Computed values

hydroxylated wurtzite ZnO(0001) (5.6 bridging OH/nm²), surface Zn atom (bonded to 3 O, and to N of the adsorbate; 1.1 Å below the adsorbate-free surface's top heavy atom) beside the adsorbed product of the step O-In(NMe2)2* + H2O → O-In(NMe2)(OH)* + HNMe2 (earlier: In(NMe2)3 monomer binds at O-H and loses NMe2 as HNMe2), surface coverage 0.92 nm⁻² | HSE06 ΔSCF on r²SCAN+rVV10 geometries (remark: its lab check passed, but had no case like this; the slab has an unscreened polarization field; the slab's own field lowers the top's lines by roughly 0.2 eV against the substrate's; its calibration, in a metal, may not carry over; the product may have lower forms) | BE(Zn 2p3/2) relative to E<sub>vac</sub> of the surface prior to adsorption (single-line experimental calibration) 1024.35 eV